Simulation summary

With GGA-PBE, we obtain for Cu1 F4 Na2 (space group P2₁/c, no. 14) (+3% uniaxial strain along [010]) (remark: doubtful) a CBM effective mass of 5.32 mₑ.